Simulation summary

r2SCAN meta-GGA gives Nb2Ta4Mo3 [P-3m1] a density of 12.96 g/cm³, a mean nearest-neighbour (NN) spacing of 2.733 Å, an a-axis length of 4.617 Å, a cell parameter along the c axis of 8.314 Å and a mean distance between the tantalum site and the 8 closest atoms of 2.819 Å.
r2SCAN meta-GGA predicts that In<sub>6</sub>SeS<sub>3</sub> [Pm, #6] has a density of 5.649 g/cm³, a mean nearest-neighbour (NN) spacing of 2.763 Å, an a-axis length of 6.832 Å, a cell parameter along the b axis of 3.957 Å, a cell parameter along the c axis of 9.664 Å and a conventional unit cell angle β of 103.5 degrees.
HSE06 hybrid DFT predicts that MoWO<sub>6</sub> [Cmm2, #35] has a density of 5.599 g/cm³, a mean nearest-neighbour (NN) spacing of 1.751 Å, an a-axis length of 10.65 Å, a cell parameter along the b axis of 10.68 Å, a cell parameter along the c axis of 3.918 Å and an average bond length from W to its 6 closest atoms of 1.933 Å.
r2SCAN meta-GGA predicts that BaRh<sub>2</sub>GaP [Fmm2, #42] has a density of 7.108 g/cm³, a mean nearest-neighbour (NN) spacing of 2.558 Å and an average bond length from P to its 4 closest atoms of 2.305 Å.